HSE06 predicts that an argon interstitial in cubic ZnTe [F-43m] (remark: a lower state may be missing; this method missed its lab check) has an only stable charge state of 0.00 e.

HSE06 predicts that a palladium interstitial in rhombohedral Bi$_{3}$SbTe$_{6}$ [R-3m] (chemically ordered alloy) (remark: a lower state may be missing; a further charge may be stable; this method missed its lab check) has an only stable charge state of 0.00 e.

r2SCAN+rVV10 with HSE06 band edges gives an argon interstitial in wurtzite CdS [P6$_{3}$mc] (remark: a lower state may be missing) an only stable charge state of 0.00 e.

r2SCAN+rVV10 with HSE06 band edges predicts that a lanthanum atom occupying an antimony lattice site in monoclinic BiSbTe$_{3}$ [P2/m] (chemically ordered alloy) (remark: this method missed its lab check) has an only stable charge state of 0.00 e.

HSE06 gives a cadmium atom occupying a strontium lattice site in Aurivillius-phase SrBi$_{2}$Ta$_{2}$O$_{9}$ [Cmc2$_{1}$] (remark: a further charge may be stable) an only stable charge state of 0.00 e.

DD-RSH-CAM gives a strontium atom occupying a lead lattice site in clausthalite (PbSe) (remark: this method missed its lab check) an only stable charge state of 0.00 e.

HSE06 gives a barium atom occupying a zinc lattice site in cubic Zn$_{4}$SeS$_{3}$ [P-43m] (chemically ordered alloy) (remark: a further charge may be stable) an only stable charge state of 0.00 e.

DD-RSH-CAM predicts that a nitrogen atom occupying an arsenic lattice site in luzonite-type Ga$_{3}$AlAs$_{4}$ (chemically ordered alloy) has an only stable charge state of 0.00 e.

r2SCAN with HSE06 band edges predicts that a silicon atom occupying a tin lattice site in ordered inverse spinel Zn$_{2}$SnO$_{4}$ [P4$_{1}$22] (remark: a further charge may be stable) has an only stable charge state of 0.00 e.

HSE06 gives a potassium interstitial in antimonselite (Sb$_{2}$Se$_{3}$) (remark: the carriers may be the host's own; a lower state may be missing; a further charge may be stable; this method missed its lab check) an only stable charge state of 1 e.

r2SCAN with HSE06 band edges predicts that an indium atom occupying an aluminum lattice site in cubic Al$_{8}$SbAs$_{7}$ [F-43m] (ordered alloy, 16e, As×4 at 2.48 Å on average) has an only stable charge state of 0.00 e.

DD-RSH-CAM gives an antimony atom occupying a bismuth lattice site in rhombohedral Bi$_{2}$Te$_{3}$ (remark: this method missed its lab check) an only stable charge state of 0.00 e.